Simulation summary

1. *SiCl₂N(C(CH₃)(NCH₃))(CH₃) → *SiClN(C(CH₃)(NCH₃))(CH₃) + *Cl on CoSi(100) (Co/Si-term.): rev-vdW-DF2 Si-Cl distance in the transition state (breaking bond) 3.49 Å, magnitude of the transition state's imaginary frequency (rigid slab) 51 cm-1, net Bader charge on the adsorbate in the transition state -0.55 e, zero-point correction to the forward barrier -0.04 eV
2. SiClF₃(a) → SiF₃(a) + Cl(a) on the Si-terminated (111) face of TiSi₂, Strukturbericht C54: rev-vdW-DF2 Si-Cl distance in the transition state (breaking bond) 2.28 Å, magnitude of the transition state's imaginary frequency (rigid slab) 76 cm-1, net Bader charge on the adsorbate in the transition state -0.43 e, zero-point correction to the forward barrier -0.03 eV
3. dissociation of adsorbed SiCl₃CH₃ into SiCl₂CH₃* and Cl* on Si-terminated t-WSi₂(112) (tetragonal): rev-vdW-DF2 Si-Cl distance in the transition state (breaking bond) 2.20 Å, magnitude of the transition state's imaginary frequency (rigid slab) 65 cm-1, net Bader charge on the adsorbate in the transition state -0.36 e, zero-point correction to the forward barrier -0.03 eV
4. dissociation of adsorbed SiH₂Cl into adsorbed SiH₂ and Cl on Mo/Si-terminated tetragonal MoSi₂(110): rev-vdW-DF2 Si-Cl distance in the transition state (breaking bond) 2.25 Å, magnitude of the transition state's imaginary frequency (rigid slab) 29 cm-1, net Bader charge on the adsorbate in the transition state -0.43 e, zero-point correction to the forward barrier -0.02 eV